First-principles data

Crystal & Space group & Case & Method & Remark & Result \\
\hline
In$_{2}$Te$_{5}$(I) & - & electron carriers & HSE06 + SOC & - & thermopower S with 1e+21 carriers/cm³ at 300 K -17 uV/K \\
cubic pyrochlore Cd$_{2}$Re$_{2}$O$_{7}$ & - & - & rev-vdW-DF2 & - & μ$_{spin}$(Re) 0.00 μB \\
tetragonal NbP(001) grown on orthorhombic YF$_{3}$(010) & - & - & r2SCAN+rVV10 & this method failed a lab check: work of separation & ideal work of separation 0.33 J/m^2 \\
Sc$_{3}$ZrIr & C2/m & 193Ir Mössbauer parameters & r2SCAN meta-GGA & - & quadrupole splitting ΔE$_{Q}$ of Ir 1.60 mm/s; main component V$_{zz}$ of the EFG tensor at Ir 9.20 ×10²¹ V/m²; EFG asymmetry (Ir) 0.92 \\